DFT results

[DFT-LDA] Ir3Co4 (space group R-3m), (11-20) surface, 5.2-Å-thick slab: magnetic moment per atom = 1.05 Bohr magnetons per atom
[r²SCAN] Y2Fe3Al (space group P63/mmc), (10-10) surface, 4.5-Å-thick slab: magnetic moment per atom = 1.06 Bohr magnetons per atom
[r²SCAN] WCoPt2 (space group Cmcm): magnetic moment per atom = 0.49 Bohr magnetons per atom
[SCAN+rVV10] IrCo4 (space group I4/m), (101) surface, 8.9-Å-thick slab: magnetic moment per atom = 1.73 Bohr magnetons per atom
[HSE] Ti6Al2C (space group Fm-3m): magnetic moment per atom = 0.26 Bohr magnetons per atom
[HSE] FeCo2Pt5Ni2 (space group P2/m): magnetic moment per atom = 1.16 Bohr magnetons per atom
[GGA-PBEsol] Mo2Ru3Ni (space group P-6m2), (11-20) surface, 6.8-Å-thick slab: magnetic moment per atom = 0.04 Bohr magnetons per atom
[r²SCAN] HfVO4 (space group P2/c), (010) surface, 15.3-Å-thick slab: magnetic moment per atom = 0.17 Bohr magnetons per atom
[r²SCAN] Rb2RuI6 (space group Fm-3m), (111) surface, 6.4-Å-thick slab: magnetic moment per atom = 0.22 Bohr magnetons per atom
[r²SCAN] ThCr2Si2-type HoFe2Si2 (space group I4/mmm) (remark: doubtful: it relaxed to a cell whose proportions differ from the given one's by over 8%): magnetic moment per atom = 1.80 Bohr magnetons per atom
[SOGGA11] Co5Al3 (space group Cmmm): magnetic moment per atom = 0.42 Bohr magnetons per atom
[LDA+SOC] Pt2FeNi2Si2 (space group C2/m): magnetic moment per atom = 0.31 Bohr magnetons per atom
[GAM] CoPt3Ni2 (space group Cmmm): magnetic moment per atom = 0.80 Bohr magnetons per atom
[HISS] cobalt metal, (0001) surface slab, thickness ≈ 10 Å: magnetic moment per atom = 1.84 Bohr magnetons per atom
[BEEF-vdW] PtNi3 (space group R-3m), (10-10) surface, 6.8-Å-thick slab: magnetic moment per atom = 0.62 Bohr magnetons per atom
[rMS-RPBEl] Fe4Pt2Pd2Ni, (100) surface slab, approximately 11 Å thick, indexed in the unit cell of the ordered structure: magnetic moment per atom = 1.61 Bohr magnetons per atom
[r²SCAN] Hf4MnFe3 (space group P4/mmm), (110) surface, 8.8 Å film: magnetic moment per atom = 0.60 Bohr magnetons per atom
[GGA-PBEsol] Zr2VFe3 (space group P63/mmc), (10-10) surface, 4.3-Å-thick slab (remark: doubtful): magnetic moment per atom = 0.68 Bohr magnetons per atom
[GGA-PBEsol] CoCu2Al (space group C2/m), (010) surface, 6.7-Å-thick slab: magnetic moment per atom = 0.19 Bohr magnetons per atom
[GGA-PBEsol] LiCeCu2P2, (11-20) surface slab, about 8 Å thick, with yttrium in place of the outermost cerium: magnetic moment per atom = 0.07 Bohr magnetons per atom
[HSE] CoCuCrS4 (space group P222) (remark: doubtful): magnetic moment per atom = 0.29 Bohr magnetons per atom
[PBEsol+U] V3PO7, (11-20) surface slab, ~8 Å thick, indexed on the ordered crystal's axes, outermost V replaced by Ti: magnetic moment per atom = 0.45 Bohr magnetons per atom
[GGA-PBEsol] CoPt (space group R3m), (11-20) surface, 6.7-Å-thick slab: magnetic moment per atom = 1.10 Bohr magnetons per atom
[HISS] Tl2MnSnCl6 (space group R-3), (10-10) surface, 8.6-Å-thick slab (remark: not the ground state): magnetic moment per atom = 0.50 Bohr magnetons per atom